Calculated properties

When CO2 on a Ge(100)-(2×1) slab whose dimers each hold one OH and one H, with all OH on the same side of the row (molecularly adsorbed at 0.78 per nm²) is calculated with r2SCAN+rVV10, the shortest donor-H-to-acceptor distance in O-H···O hydrogen bonds from the surface is 2.08 Å and the largest Δr(C–O) upon adsorption is 0.006 Å.
When the aqueous cleavage of the Si-O bond of Si(CH3)(OH)2-OSiH3 (a cluster model of a low-k organosilicate) by H2O2 (keeping its O-O bond) (plus 3 explicit H2O, etchant conc. 1 M, proceeding associatively) is calculated with LC-ωPBE-D3(BJ)/SMD//B3LYP-D4 (remark: this method missed its lab check; the change with temperature is unreliable), the log10 of the pseudo-first-order Eyring rate constant per bond in s⁻¹ at 80 °C and 1 mol/L etchant is -4.3.
We ran r2SCAN ΔSCF on HSE06 geometries on a Ge atom (bonded to 4 Si at 2.40 to 2.60 Å; 3.6 Å from the defect's centre; 0.9 Å into the Si0.5Ge0.5 from the interface) at a Si vacancy (charge -2; 3.5 Å into the Si0.5Ge0.5 from the interface) in a stack of coherent epitaxial Si0.5Ge0.5 film on Si(001) (remark: atoms' shifts narrowly missed their lab check; one small model of the interface) and found that its shift in the germanium 2p core-electron binding energy from its mean inside the pristine Si0.5Ge0.5 is -0.81 eV.
When interstitial hydrogen in amorphous indium gallium tin oxide (In:Ga:Sn = 4:1:1) (mean of the values at the individual sites) is calculated with r2SCAN + transition-state theory (remark: a learned potential made the glass; not checked against measurements), the log10 of the intersite proton jump rate in Hz at 100 °C, lowest-barrier hop between O sites, charge state +1 is 3.9, the log10 of the intersite proton jump rate in Hz at 250 °C, lowest-barrier hop between O sites, charge state +1 is 6.5 and the log10 of the intersite proton jump rate in Hz at 400 °C, lowest-barrier hop between O sites, charge state +1 is 8.0.
When a recoiling O atom in HfO2 (monoclinic baddeleyite structure, axes a < b < c, β = 99°, bonded to 4 Hf, 192-atom cell at 0 K, kicked about 3° off the line of one of its bonds, away from that neighbour, 43° from pointing at a bonded neighbour, 129° from the c axis, on a line that passes 0.9 Å from the O atom 3.7 Å ahead, one trajectory after a recoil of 35.7 eV) is calculated with r2SCAN molecular dynamics, the distance between the recoiling atom and its original site 312.52 fs into the recoil is 4.95 Å, the distance between the recoiling atom and its original site 469.54 fs into the recoil is 4.46 Å, the distance between the recoiling atom and its original site 702.04 fs into the recoil is 4.52 Å and the distance between the recoiling atom and its original site 1054.53 fs into the recoil is 4.51 Å.
When an O atom (bonded to 3 Ga; 3.14 Å from the defect) at interstitial H (charge -1; as a hydroxyl; nearest metals In at 2.6 Å, Ga at 2.8 Å, In at 2.9 Å, Ga at 3.0 Å and In at 3.1 Å) in amorphous InGaZnO_x (In/Ga/Zn molar ratio 2/3/1) is calculated with HSE06 on r2SCAN geometries (remark: such values missed their lab check; a learned potential made the glass; metals trap two of the electrons, and in HSE06 such forms are almost never as stable as charge +1; includes a lasting rearrangement of the glass), the ¹⁷O NMR quadrupolar coupling parameter C_Q is 4.74 MHz.
When NO on hydroxylated β-phase Ga2O3(010), 5.8 terminal and 5.8 bridging OH per nm² (molecularly adsorbed at 0.73 per nm²) is calculated with HSE06-D3//r2SCAN+rVV10 (remark: not checked against measurements), the adsorbate binding energy Eb (more negative = stronger binding) is -0.22 eV.
When an isolated slab with 6 metal-atom layers built from bulk P42/nmc HfO2 in the (101) orientation (a × b × c = 3.6 × 3.6 × 5.2 Å for indexing, 2 H2O on each face, 2 La_Hf and 1 V_O in a 45 Å² surface cell, dopants in the central cation layers) is calculated with one-shot HSE06 on r2SCAN+rVV10 orbitals and geometries (remark: not checked against measurements; the doped film is only metastable; sensitive to the arrangement of H; the k-mesh can miss a band edge), the ionization potential, face with the higher vacuum level before doping is 7.14 eV, the E_vac − E_VBM at the face with the lower vacuum level before doping is 7.70 eV, the EA at the face with the higher vacuum level prior to doping is 1.66 eV, the electron affinity at the face with the lower vacuum level before doping is 2.22 eV and the computed band gap (counting any surface states) is 5.48 eV.
We ran LC-ωPBE on an N dangling bond (backed by three Ga) near the interface of Si3N4 on the polar faces of GaN (0.9 Å into the GaN from interface 2, the N face, (000-1), of GaN against Si3N4, total charge 0, reaction: N• + H2 → N-H + H) (remark: one path at one site in one model; an end point may not be fully relaxed; not checked against measurements) and found that its E(separated products) − E(separated reactants) is -0.46 eV.
We ran HSE06 on the complex formed by Ti incorporated on the Mg sublattice and a Mg-site vacancy in magnesium oxide (MgO) (charge -2, spin 1, about C2v symmetry, nucleus: O with 4 Mg at 1.98 to 2.06 Å and 1 Ti at 2.09 Å, 2.09 Å from the atom with the most spin, mean of 2 alike) and found that its ¹⁷O hyperfine coupling (Axx + Ayy + Azz)/3 is 2.01 MHz, its axial component of the ¹⁷O hyperfine tensor, (A∥ − A_iso)/2 is -2.27 MHz, its e²qQ/h for ¹⁷O is 0.95 MHz, its η_EFG is 0.57, its atomic spin population (Voronoi partitioning) is 0.034 electrons and its site-projected net spin of s character (PAW sphere) is -0.001 electrons.
We ran RPBE//rev-vdW-DF2 on the reaction Ir(C2H4)2(Cp)* + O* → Ir(cyclo[CCHCHCHCH])(C2H4)2* + OH* on Ir(111) precovered with 7.4 O per nm² (surface cell area 1.61 nm²) and found that its activation barrier from reactants adsorbed at infinite separation is 0.77 eV.
When the reaction Ti(N(CH3)2)2Cl2* → Ti(N(CH3)2)2Cl* + Cl* on Si-terminated C54-TiSi2(111) precovered with 8.8 Cl per nm² (1.36 nm² cell) is calculated with optB88-vdW//rev-vdW-DF2 (remark: the same calculation in rev-vdW-DF2 missed its lab check on clean surfaces' barriers; the surface itself rearranges; the layer rearranges into a lower form than its reference; the barrier may be too high, as the path starts above the reactants' lowest state; the saddle has no imaginary mode on a rigid slab; counts from the reactant's rearranged layer; the top may be too high, as its layer is in a higher form than the reactant's; the search may have missed a lower arrangement of the layer; may include a further rebuilding of the surface), the intrinsic activation energy of the surface step, from the adsorbed reactant is 1.85 eV.
When Sr on La's site in hexagonal La2O3 (P-3m1) (net spin 1 μB at charge 0 and 0 μB at charge -1) is calculated with DD-r2SCAN (remark: the same atoms are lower as another defect; the host also self-traps holes; from an extrapolated curve; such barriers missed their lab check, and real ones can be far lower), the classical hole capture barrier at charge -1 from the configuration coordinate diagram is 0.00 eV and the Marcus barrier height for hole trapping at the defect with charge -1 is 0.00 eV.
We ran ωB97X-D3(BJ) on the pre-reactive complex for gas-phase ligand exchange between AlH2(C2H5) and BH3 to form AlH3 and BH2CH2CH3 (spin multiplicity 1) and found that its molar entropy at 298 K and 1 bar referenced to the isolated reactants is -149.3 J/(mol K), its additional inter-reactant Al–B bond distance is 2.17 Å, its Mayer bond order of the additional Al–B bond between the two reactants is 0.38, its additional inter-reactant H–B bond distance is 1.28 Å, its Mayer bond order of the additional H–B bond between the two reactants is 0.53 and its net charge of the first reactant fragment from Hirshfeld population analysis is 0.21 e.
We ran r2SCAN on HSE06 geometries on Re incorporated on the Si sublattice in alpha-quartz silica (P3_221, #154) (charge 0, spin 1/2, about C2 symmetry, nucleus: O with 2 Si at 1.61 Å, 4.25 Å from the atom with the most spin, mean of 2 alike) and found that its e²qQ/h for ¹⁷O is -5.25 MHz and its atomic spin population (Voronoi partitioning) is 0.001 electrons.
When the aqueous conversion of [Pd(SO4)(OH)(H2O)2]⁻ (square planar, singlet, ligand bound by 1 sulfuryl O) to [Pd(SO4)(OH)(H2O)]⁻ (square planar, singlet, ligand bound by 2 sulfuryl O) (balanced by liquid water; ligand, in any protonation state: sulfate) is calculated with PBE0-D3(BJ)/SMD//B3LYP-D4 with no outer waters (remark: not checked against measurements), the standard Gibbs energy change (ΔG°, 25 °C) is 2.6 kJ mol⁻¹.
We ran r2SCAN with HSE06 band edges on interstitial Ru in ZrSiO4 (I41/amd) (remark: a lower state may be missing; less sure for a partly filled d or f shell; a charge may not be stable; the host's gap may be too narrow) and found that its (2+/+) defect level above the top of the valence band is 3.96 eV, its (2+/+) defect level below the bottom of the conduction band is 2.49 eV, its (+/0) defect level above the top of the valence band is 4.08 eV and its (+/0) defect level below the bottom of the conduction band is 2.37 eV.
We ran HSE06 on Sc on Hf's site next to a vacancy of O in HfZrO4 (Pc) (polar orthorhombic phase, Hf and Zr in alternate (001) planes, charge 0, spin 1/2, on the O site with 2 Hf and 1 Zr at a mean 2.11 Å, about C1 symmetry, nucleus: Zr with 6 O at 2.02 to 2.22 Å, with the most spin) (remark: the isotropic part lacks core polarization) and found that its ⁹¹Zr dipolar hyperfine term T (A∥ = a_iso + 2T) is -10.9 MHz.
We ran transition-state theory with Eckart tunneling on CCSD(T)//ωB97X-D3(BJ) on the gas-phase reaction HF + SiCl(OSiH3)3 → HCl + SiF(OSiH3)3 (second reactant: a molecular model of a chloride; surface modeled: silica) (remark: not checked against measurements) and found that its log10(k∞/cm³ molecule⁻¹ s⁻¹) at 100 °C is -31.4, its log10(k∞/cm³ molecule⁻¹ s⁻¹) at 200 °C is -27.7, its log10(k∞/cm³ molecule⁻¹ s⁻¹) at 300 °C is -25.2 and its log10(k∞/cm³ molecule⁻¹ s⁻¹) at 400 °C is -23.4.
We ran LC-ωPBE + transition-state theory with a kT/h prefactor on a Si dangling bond (backed by three Si, a centre of the Pb family) near the interface of HfO2/SiO2/Si(110) (0.6 Å into the Si from interface 4, the lower (110) face of Si against SiO2, total charge 0, reaction: Si• + H2 → Si-H + H) (remark: one path at one site in one model; the released atom ends up bonded, not free; the same calculation in HSE06 missed its lab check) and found that its log10 kf (kf in s⁻¹, ZPE-corrected) at 125 °C is -2.0, its log10 kf (kf in s⁻¹, ZPE-corrected) at 400 °C is 4.3, its common logarithm of the zero-point-corrected back-reaction rate in s⁻¹ at 125 °C is -2.9 and its common logarithm of the zero-point-corrected back-reaction rate in s⁻¹ at 400 °C is 3.8.
We ran LAK on r2SCAN geometries on an O atom (bonded to 2 Ga and 1 Zn; 3.16 Å from the defect) at an O vacancy (charge +2; the missing O was bonded to 1 Ga and 2 Zn; nearest metals Zn at 2.1 Å, Zn at 2.3 Å, Ga at 2.9 Å, Zn at 3.1 Å and Zn at 3.2 Å) in amorphous In-Ga-Zn oxide (In:Ga:Zn = 1:1:4) (remark: such values missed their lab check; a learned potential made the glass) and found that its ¹⁷O NMR quadrupolar coupling parameter C_Q is 4.10 MHz.
When B on Si's site next to interstitial H in HfSiO4 (I41/amd) (charge -1, spin 1/2, about C1 symmetry, nucleus: Si with 4 O at 1.65 to 1.69 Å, 2.49 Å from the atom with the most spin) is calculated with DD-PBE0 on HSE06 geometries (remark: this charge is never the stable one; the isotropic part lacks core polarization), the A_iso(²⁹Si) is -103 MHz and the anisotropic ²⁹Si hyperfine constant b (A∥ = a + 2b) is -15.7 MHz.
We ran r2SCAN on the complex formed by Si incorporated on the Ge sublattice and Y incorporated on the Ge sublattice in α-quartz germanium dioxide (P3_121, #152) (charge -1, C1 symmetry, local vibrational mode: the 5th highest of 7, in a phonon gap) (remark: the structure may be metastable in r2SCAN) and found that its squared amplitude of the normalised mass-weighted eigenvector on one O atom at a distance of 1.58 Å from the defect Si is 0.23, its fraction of the mode's kinetic energy on an O atom 1.64 Å from the defect's Si (larger fraction of 2 such atoms) is 0.22, its squared amplitude of the normalised mass-weighted eigenvector on one O atom at a distance of 1.65 Å from the defect Si is 0.17, its fraction of the mode's kinetic energy localized on the defect's Si atom is 0.15, its mode kinetic energy fraction on O at 1.64 Å from the defect Si atom (lower value of 2 such neighbors) is 0.08 and its squared amplitude of the normalized mass-weighted eigenvector on an Y atom close to the defect is 0.02.
When an O atom (bonded to 2 In and 2 Zn; 3.14 Å from the defect) at interstitial H (charge -1; as H on metal; nearest metals Zn at 1.7 Å, Zn at 1.7 Å, In at 3.2 Å, In at 3.2 Å and Zn at 3.5 Å) in amorphous In-Ga-Zn oxide (In:Ga:Zn = 2:1:2) is calculated with LAK on r2SCAN geometries (remark: such values missed their lab check; a learned potential made the glass; usually not the lowest form at this charge), the ¹⁷O NMR quadrupolar coupling parameter C_Q is 1.48 MHz.
When wurtzite-phase GaN in which phosphorus occupies 8.33% of the anion positions (Ga48P4N44 supercell, zero stress, monodomain) is calculated with r2SCAN+rVV10 (remark: not checked against measurements), the piezoelectric stress coefficient e33 is 0.71 C/m2, the piezoelectric stress coefficient e31 is -0.36 C/m2, the piezoelectric stress coefficient e15 is -0.26 C/m2 and the piezoelectric stress constant e31,f of a clamped thin film is -0.53 C/m2.
When a surface W atom (bonded to H and 10 W, and to C of the adsorbate; level with the adsorbate-free surface's top heavy atom) beside intact adsorbed butanal on clean W(110) (adsorbed at an areal density of 0.88/nm²) is calculated with RPBE ΔSCF on r2SCAN+rVV10 geometries (remark: its lab check passed, but had no case like this), the EB(W 4f7/2) (EF = 0, calibrated to one experimental line) is 31.22 eV and the W 4f7/2 BE shift from the substrate signal is -0.17 eV.
When thermal ALD of CuAl on Al/Cu-terminated η2-CuAl(001) (axes b < c < a) from Cu(acac)2, then Al(N(CH3)2)3, then H2 (doses: 10 Pa for 2 s then 100 Pa for 10 s then 100 Pa for 10 s, with 5 s purges, acac: acetylacetonate) is calculated with a mean-field microkinetic model on r2SCAN+rVV10//rev-vdW-DF2 (worse than guessing on published processes) (remark: this model missed its lab check; growth from the precursor alone may be false; the precursor already loosens a ligand as it lands; the model has no sink for the precursor's carbon, so any that stays limits growth; saturation is unsure, as dense layers rebuild the surface; no growth of CuAl, with solid Al2O3 favoured; that may be false, as this functional puts deposition too far uphill), the net Al growth per cycle at 100 °C is 0.00 atoms/nm² and the net Cu growth per cycle at 100 °C is 0.00 atoms/nm².
We ran ωB97M-V/C-PCM//B3LYP-D4 on the aqueous cleavage of the Si-C bond of Si(OH)3-CH2SiH3 (a cluster model of SiC or SiCO) by HF with H3O⁺ (3 further explicit waters, etchant at 1 mol/L, its parts already together, dissociative path) (remark: this method missed its lab check) and found that its free energy of the pre-reaction complex with respect to the isolated reactants at 25 °C is 12.6 kJ mol⁻¹.
When Mn incorporated on the Ti sublattice in rutile (titanium dioxide) (charge -2, spin 5/2, about D2h symmetry, nucleus: Ti with 6 O at 1.87 to 1.99 Å, 3.56 Å from the atom with the most spin, mean of 4 alike) is calculated with r2SCAN on HSE06 geometries, the atomic spin population (Voronoi partitioning) is 0.043 electrons.
When a Ga atom (neighbours O at 1.86, 1.87 and 1.90 Å; H at 1.57 Å; nearest metal Zn at 2.99 Å; 1.57 Å from the defect) at an O vacancy holding two H (charge +2; as one H on metal and a hydroxyl; the missing O was bonded to 2 Ga and 1 Zn; nearest metals Ga at 1.6 Å, Zn at 2.7 Å, Ga at 2.8 Å, Ga at 2.8 Å and Ga at 3.1 Å) in amorphous In-Ga-Zn oxide (In:Ga:Zn = 1:2:1) is calculated with LAK ΔSCF on r2SCAN geometries (remark: not checked against measurements; a learned potential made the glass; without the cell's charged background, about 0.2 eV higher per unit of positive charge), the Ga 2p core-level binding energy shift relative to the Ga average in the defect-free film is 0.15 eV.
When the complex formed by Ge incorporated on the Al sublattice and a N-site vacancy in aluminum nitride (AlN) (spin magnetic moments of 1 and 0 μB in charge states +1 and 0, respectively) is calculated with DD-r2SCAN + one-dimensional multiphonon theory with HSE06 coupling (remark: other routes probably dominate; such values missed their lab check badly, and real capture can be far faster), the electron capture cross-section σn at 300 K via direct multiphonon emission, defect charge q = +1 before capture is 2.8e-21 cm².
When a Zn atom (with a share of the trapped electrons; neighbours O at 1.93, 2.02 and 2.17 Å; nearest metal Zn at 2.43 Å; 1.61 Å from the defect) at an O vacancy with one H 2.6 Å away (charge -1; as H on metal; the missing O was bonded to 4 Zn; the metals nearest to the vacant site are Zn at 1.5 Å, Zn at 1.6 Å, Zn at 1.8 Å, Zn at 2.1 Å and Zn at 3.5 Å) in amorphous Ga-Zn oxide (Ga:Zn = 1:2) is calculated with LAK ΔSCF on r2SCAN geometries (remark: not checked against measurements; a learned potential made the glass; metals trap two of the electrons, and in HSE06 such forms are almost never as stable as charge +1; without the cell's charged background, about 0.2 eV higher per unit of positive charge), the Zn 2p core-level binding energy shift relative to the Zn average in the defect-free film is -0.21 eV.